| Compound | Symmetry | Method | Energy of formation [eV per atom] |
|---|---|---|---|
| CsAgS | No. 63 | r2SCAN+rVV10 | -0.81 |